PBEsol predicts that a neutral chlorine vacancy defect (next to 1 Ge and 1 Hg) in Cs2HgGeCl6 (Amm2) (30-atom cell) has a mean radial shift ⟨Δr⟩ of the defect's first neighbours (negative if inward) of -0.053 Å and a maximum host-atom displacement of 0.314 Å.